Computed values

1. CNMe adsorbed on α-cristobalite SiO2(101) with 4.9 single silanols per nm², coverage 0.61 per nm², intact: r2SCAN+rVV10 deformation energy of the surface 0.17 eV, deformation energy of the adsorbate 0.00 eV, interaction energy of the deformed adsorbate and surface -0.85 eV, nonlocal dispersion term of the adsorption energy -0.17 eV, zero-point energy change on adsorption 0.04 eV, highest harmonic wavenumber of the adsorbate 3133 cm-1
2. HCOOH adsorbate on a free graphene layer, non-dissociative adsorption, θ = 0.77 nm⁻²: r2SCAN+rVV10 deformation energy of the surface 0.00 eV, deformation energy of the adsorbate 0.00 eV, interaction energy of the deformed adsorbate and surface -0.25 eV, nonlocal dispersion term of the adsorption energy -0.13 eV, zero-point energy change on adsorption 0.01 eV, highest harmonic wavenumber of the adsorbate 3616 cm-1
3. atomic N adsorbed on a-Al2O3 with 7.2 OH nm⁻², at an adsorbate coverage of 0.90 per square nanometre: r2SCAN+rVV10 (remark: one small patch, and a learned potential made the glass; the surface is metastable, as it has a lower form; at best metastable, as a reacted form is lower in r2SCAN+rVV10; a bond of the surface opens) deformation energy of the surface 5.55 eV, interaction energy of the deformed adsorbate and surface -6.54 eV, nonlocal dispersion term of the adsorption energy -0.14 eV, zero-point energy change on adsorption 0.12 eV, highest harmonic wavenumber of the adsorbate 1271 cm-1
4. CoCp2 adsorbed on Si(111), with one H on each top Si atom, non-dissociative adsorption, θ = 0.87 nm⁻²: r2SCAN+rVV10 (remark: the gap nearly closes, so it's sensitive to the cell and method) deformation energy of the surface 0.00 eV, deformation energy of the adsorbate 0.01 eV, interaction energy of the deformed adsorbate and surface -0.41 eV, nonlocal dispersion term of the adsorption energy -0.33 eV
5. AlMe2(OiPr) adsorbed on Ru(0001), with a quarter layer of O in hcp hollows (2×2), non-dissociative adsorption, θ = 0.99 nm⁻²: r2SCAN+rVV10 deformation energy of the surface 0.22 eV, deformation energy of the adsorbate 0.90 eV, interaction energy of the deformed adsorbate and surface -3.64 eV, nonlocal dispersion term of the adsorption energy -0.73 eV
6. Ti(OMe)4 adsorbed on Si0.5Ge0.5(100)-(2×1), with one H on each dimer atom, coverage 0.82 per nm², intact: r2SCAN+rVV10 (remark: one random arrangement of the alloy) deformation energy of the surface 0.02 eV, deformation energy of the adsorbate 0.08 eV, interaction energy of the deformed adsorbate and surface -0.67 eV, nonlocal dispersion term of the adsorption energy -0.44 eV
7. HBr adsorbed at the fluorinated (-111) face of monoclinic HfO2, 18.3 F per square nanometre, non-dissociative adsorption, θ = 0.76 nm⁻²: r2SCAN+rVV10 (remark: the surface is metastable, as it has a lower form) deformation energy of the surface 0.11 eV, deformation energy of the adsorbate 0.00 eV, interaction energy of the deformed adsorbate and surface -0.48 eV, nonlocal dispersion term of the adsorption energy -0.19 eV, zero-point energy change on adsorption 0.05 eV, highest harmonic wavenumber of the adsorbate 2598 cm-1
8. SiMeCl3 adsorbed on bare Mo(110), coverage 0.89 per nm², intact: r2SCAN+rVV10 (remark: at best metastable, as a reacted form is lower in r2SCAN+rVV10) deformation energy of the surface 0.07 eV, deformation energy of the adsorbate 0.04 eV, interaction energy of the deformed adsorbate and surface -0.92 eV, nonlocal dispersion term of the adsorption energy -0.48 eV
9. Hf(NEtMe)4 adsorbed on bare Ge(100), with buckled dimers (p(2×2)), non-dissociative adsorption, θ = 0.39 nm⁻²: r2SCAN+rVV10 deformation energy of the surface 0.66 eV, deformation energy of the adsorbate 2.62 eV, interaction energy of the deformed adsorbate and surface -5.99 eV, nonlocal dispersion term of the adsorption energy -1.00 eV
10. BF3/Cu(111), clean surface, non-dissociative adsorption, θ = 1.14 nm⁻²: r2SCAN+rVV10 deformation energy of the surface 0.00 eV, deformation energy of the adsorbate 0.01 eV, interaction energy of the deformed adsorbate and surface -0.29 eV, nonlocal dispersion term of the adsorption energy -0.17 eV, zero-point energy change on adsorption 0.00 eV, highest harmonic wavenumber of the adsorbate 1429 cm-1
11. adsorption of BCl3 on Ta-terminated θ-TaN(0001) (bare), non-dissociative adsorption, θ = 1.12 nm⁻²: r2SCAN+rVV10 (remark: the surface is metastable, as it has a lower form; at best metastable, as a reacted form is lower in r2SCAN+rVV10) deformation energy of the surface 0.22 eV, deformation energy of the adsorbate 2.11 eV, interaction energy of the deformed adsorbate and surface -5.17 eV, nonlocal dispersion term of the adsorption energy -0.51 eV, zero-point energy change on adsorption -0.01 eV, highest harmonic wavenumber of the adsorbate 566 cm-1
12. clean monoclinic ZrO2(-111) substrate after BH3 adsorption, non-dissociative adsorption, θ = 0.75 nm⁻²: r2SCAN+rVV10 deformation energy of the surface 0.37 eV, deformation energy of the adsorbate 1.34 eV, interaction energy of the deformed adsorbate and surface -4.11 eV, nonlocal dispersion term of the adsorption energy -0.17 eV, zero-point energy change on adsorption 0.17 eV, highest harmonic wavenumber of the adsorbate 2542 cm-1
13. MoCl5 on Ir(111) precovered with 0.25 ML O in fcc sites, (2×2) cell, non-dissociative adsorption, θ = 0.98 nm⁻²: r2SCAN+rVV10 (remark: at best metastable, as a reacted form is lower in r2SCAN+rVV10; a bond of the surface opens) deformation energy of the surface 2.00 eV, deformation energy of the adsorbate 2.10 eV, interaction energy of the deformed adsorbate and surface -7.42 eV, nonlocal dispersion term of the adsorption energy -0.72 eV, zero-point energy change on adsorption 0.03 eV, highest harmonic wavenumber of the adsorbate 403 cm-1
14. NiCp2 adsorbed on bare TiN(100), non-dissociative adsorption, θ = 0.86 nm⁻²: r2SCAN+rVV10 (remark: at best metastable, as a reacted form is lower in r2SCAN+rVV10) deformation energy of the surface 0.07 eV, deformation energy of the adsorbate 0.01 eV, interaction energy of the deformed adsorbate and surface -0.99 eV, nonlocal dispersion term of the adsorption energy -0.50 eV
15. NH3 on a-Si3N4 with 4.3 NH2 and 4.3 NH per nm², non-dissociative adsorption, θ = 0.86 nm⁻²: r2SCAN+rVV10 (remark: one small patch, and a learned potential made the glass; the surface is metastable, as it has a lower form) deformation energy of the surface 0.57 eV, deformation energy of the adsorbate 0.02 eV, interaction energy of the deformed adsorbate and surface -1.20 eV, nonlocal dispersion term of the adsorption energy -0.16 eV, zero-point energy change on adsorption 0.15 eV, highest harmonic wavenumber of the adsorbate 3575 cm-1
16. TaF5/Co(0001), clean surface, non-dissociative adsorption, θ = 1.19 nm⁻²: r2SCAN+rVV10 deformation energy of the surface 0.13 eV, deformation energy of the adsorbate 1.52 eV, interaction energy of the deformed adsorbate and surface -2.63 eV, nonlocal dispersion term of the adsorption energy -0.47 eV, zero-point energy change on adsorption -0.01 eV, highest harmonic wavenumber of the adsorbate 667 cm-1
17. BMe3 adsorbed on hydroxylated anatase TiO2(001), with 4.7 terminal OH per nm², non-dissociative adsorption, θ = 0.78 nm⁻²: r2SCAN+rVV10 (remark: the real surface's reconstruction is left out) deformation energy of the surface 0.19 eV, deformation energy of the adsorbate 0.69 eV, interaction energy of the deformed adsorbate and surface -1.39 eV, nonlocal dispersion term of the adsorption energy -0.28 eV